We ran PBE+D3(BJ) on 2H-SiC in P63mc (started as wurtzite) and found that its total energy with respect to the P63mc structure (form 1) is 3.84 meV atom⁻¹. When zinc-blende ZnS in F-43m, no. 216 is calculated with DFT (LDA) (remark: doubtful: it includes the strain energy of another functional's geometry), the total energy with respect to the P63mc structure (form 1) is -2.15 meV atom⁻¹.